First-principles data

orthorhombic ordered SrTe0.5Se2.5 [Cmm2] by DFT-r2SCAN => hole conductivity effective mass (directional harmonic mean) 0.704 m_e, optical transition energy (median) 3.790 eV, SrTe3–SrSe3 mixing energy (P-421m endmembers as reference) -26.73 meV/atom
orthorhombic ZnPt3Ba2Si4 [C222], point defect La_Ba, substitution level 1/6 by HSE12 => density of states N(E) averaged over approximately E_F ± 0.4 eV 0.322 states/eV per atom
triclinic In3ZnAsSe4 [P1], neutral point defect Ar_i, 36-atom cell, chemical potentials of the pure elements by DFT-PBEsol => energy of formation 2.3 eV
tetragonal dizirconium silicide [I4/mcm], point defect Cd_Si, Cd doping level: 25% by HSEsol => density of states N(E) averaged over approximately E_F ± 0.4 eV 0.538 states/eV per atom
β-zirconium molybdate by DFT-PBEsol => formation energy per atom -2.4 eV atom⁻¹
C14 HfFe2 [P63/mmc], Nb substituting for Hf, 1 in 12 by DFT-r2SCAN (remark: doubtful: it includes the strain energy of another functional's geometry) => substitution energy 0.8 eV
orthorhombic ordered Mg0.5Zn0.5O (100) [Pmma], 6.4 Å thick layer by rigid-ion Morse (force field) => surface energy 1.1 J m-2
monoclinic lanthanum vanadate, point defect H_O (site 1 of 4), substitution level 1/16 by DFT-r2SCAN => total spin moment m_s of the cell 1 μB, highest spin moment of any atom 0.687 μB
ZrMoGe [Pnma] by DFT-HSE06 => calculated E_gap 0.0 eV
monoclinic AlGa4In [C2/m] by PET-OMAD-S (machine-learned potential) => formation energy per atom 0.1 eV atom⁻¹
cubic Cu3Fe4TmO12 [Im-3] by DFT-r2SCAN => density of states N(E) averaged over approximately E_F ± 0.4 eV 0.486 states/eV per atom, spin polarization around the Fermi energy -46.61 %, highest spin moment of any atom 3.163 μB
Cr2AgSe4 [I41/amd] by vdW-DF-C09 => density of states N(E) averaged over approximately E_F ± 0.4 eV 0.398 states/eV per atom, spin polarization around the Fermi energy 62.37 %, highest spin moment of any atom 2.778 μB
orthorhombic VAl2O5 (001) [Cmcm], 14.3 Å thick layer by PET-OMat-S (machine-learned potential) => surface energy 1.0 J m-2
CdHg3SeTe3 [Amm2], Cu substituting for Hg (next to 1 Se and 3 Te), 1 in 12 by DFT-HSE06 (remark: doubtful: it includes the strain energy of another functional's geometry) => substitution energy 0.6 eV
Sn2O3 [C2/m] by HSE06+D3(BJ) => calculated direct gap E_g,dir 2.659 eV, hole conductivity effective mass (directional harmonic mean) 0.976 m_e
cubic PtRhMnMg [F-43m] by TASK => net magnetic moment μ 1.2 Bohr magnetons per atom
orthorhombic MoTiV2O8 [Cmm2] by DFT-PBEsol => lowest q = 0 optical phonon frequency ν_opt (minus sign if imaginary) 144.9 cm^-1
trigonal Al2In2AsSb3 [P3m1] by DFT-PBEsol => formation energy per atom -0.1 eV atom⁻¹
YScSb2 [P-3m1], (11-20) surface, 12.6 Å film by MVS => calculated E_gap 0.0 eV
BaRh6Ge4 [P-6m2], neutral Ge vacancy (9-fold site), 33-atom cell by DFT-r2SCAN => density of states N(E) averaged over approximately E_F ± 0.4 eV 0.605 states/eV per atom
monoclinic Sn3Ag8 [C2/m] by DFT-PBEsol => V/N 18 A^3/atom
orthorhombic CuLuSrSe3 [Cmcm], point defect S_Se (5-fold site), substitution level 1/18 by MACE-MPA-0 (machine-learned potential) => substitution energy -0.2 eV
tetragonal Al5Co4Rh [P4/mmm], point defect Ir_Rh, substitution level 1/4 by PET-OMat-S (machine-learned potential) => substitution energy 0.2 eV
B2 AlIr [Pm-3m], point defect Pt_Al, substitution level 1/16 by AM05 => density of states N(E) averaged over approximately E_F ± 0.4 eV 0.276 states/eV per atom
orthorhombic IrCaSr2 [Pnma], neutral point defect V_Ca, 32-atom cell, chemical potentials of the pure elements by DFT-HSE06 (remark: doubtful: it includes the strain energy of another functional's geometry) => energy of formation 2.0 eV
rhombohedral Ti2MgC (11-20) [R3m], 4.6 Å thick layer by PBEsol+DMFT => largest long-lived d-shell local moment in the paramagnetic state 0.251 μB, largest instantaneous d-shell magnetic moment 1.632 μB, effective mass enhancement 1.177
Ru2RhCo3 [P3m1], (11-20) surface, 3.9 Å film by DFT-PBEsol => work function 4.6 eV
orthorhombic PdCs2TeSe [Pmc21] by HISS => calculated E_gap 2.2 eV
orthorhombic LaGaO3 [Pnma], Y substituting for La, 1 in 8 by r2SCAN+D3(BJ)-ATM (remark: doubtful: it includes the strain energy of another functional's geometry) => substitution energy 0.2 eV
CdHg4Zn3Te8 [Cmm2], neutral Zn vacancy (site 1 of 2), 32-atom cell, from the pure elements by DFT-HSE06 (remark: doubtful: it includes the strain energy of another functional's geometry) => energy of formation 2.9 eV
orthorhombic GaTi2Ge3 [Amm2], neutral point defect V_Ti (site 1 of 2), periodic cell with 54 atoms by r2SCAN+SOC => density of states N(E) averaged over approximately E_F ± 0.4 eV 0.371 states/eV per atom
trigonal MgRbSbBr6 [P312] by DFT-HSE06 => calculated largest spacing between adjacent energy levels near the Fermi level 3.813 eV, calculated energy of the lowest unoccupied state relative to the highest occupied state 3.813 eV